{"formula": "orthorhombic Ta4TiNb4", "sg": "Fmmm, orthorhombic", "xc": "r2SCAN meta-GGA", "density [g/cm³]": 11.77, "mean distance to the nearest neighbour [Å]": 2.837, "lattice constant a [Å]": 4.650, "lattice constant b [Å]": 9.886, "lattice constant c [Å]": 14.03, "mean distance from Ta to its 8 nearest neighbours [Å]": 2.860}
{"formula": "CuMgP2O7", "sg": "C2/c", "xc": "r2SCAN meta-GGA", "mean electron effective mass [m_e]": 1.68}
{"formula": "tetragonal LaCoAs2 (101)", "sg": "P4/nmm, tetragonal", "case": "d_slab = 10.9 Å", "xc": "PBEsol+DMFT", "largest lasting moment of a d shell in the paramagnet [μB]": 0.317, "largest instantaneous moment of a d shell [μB]": 1.446, "mass enhancement of the quasiparticles": 1.329}
{"formula": "thortveitite-type scandium digermanate", "case": "Cu_Ge, site fraction 1/8", "xc": "r2SCAN meta-GGA", "substitution energy [eV]": 6.26}